Task: estimate the r²SCAN result for tetragonal SnSiGe2 in P-4m2.
Answer: V/N 24.8 Å³ per atom